Computed values

* N-on-O substitutional defect near the amorphous Al2O3/amorphous InGaZn4O7 heterointerface, 6.4 Å into the amorphous InGaZn4O7 from interface 1: HSE06 hybrid DFT (remark: one site in one model; a nearby site is lower; a lower state of another sort isn't counted; includes a wider rearrangement of the stack; this method missed its lab check) Et − Ev (+5/+3), a-InGaZn4O7 1.40 eV, Et − Ev (+5/+2), a-InGaZn4O7 1.34 eV
* In-on-Hf substitutional defect near the amorphous HfO2/amorphous InGaZn4O7 heterointerface, 2.0 Å into the amorphous HfO2 from interface 2, at a site bonded to 8 O: HSE06 hybrid DFT (remark: one site in one model; the glass itself may hold the carrier; includes a wider rearrangement of the stack; involves a charge at which the stack's own anions bond to each other; not converged with the cell's size; this method missed its lab check) Et − Ev (+1/0), a-InGaZn4O7 0.95 eV, energy from the +1/0 transition level up to the amorphous InGaZn4O7 CBM 1.52 eV, Et − Ev (+1/0), a-HfO2 0.91 eV, energy from the +1/0 transition level up to the amorphous HfO2 CBM 4.64 eV